Within RPBE, an isolated Co adatom on Cu(111) with 25% Al in the top layer (remark: the same calculation in r2SCAN+rVV10 missed its lab check on metal adatoms; the added element's arrangement is assumed) is found to have an atomic adsorption energy with respect to the isolated atom (negative means binding) of -2.490 eV.
an isolated Cu adatom on Ru(0001) with 25% Bi in the top layer was studied in r²SCAN+rVV10 (remark: this method missed its lab check on metal adatoms; the slab's magnetism may be an artefact; the clean slab's structure differs between functionals; the added element's arrangement is assumed), where its atomic adsorption energy with respect to the isolated atom (negative means binding) equals -3.242 eV.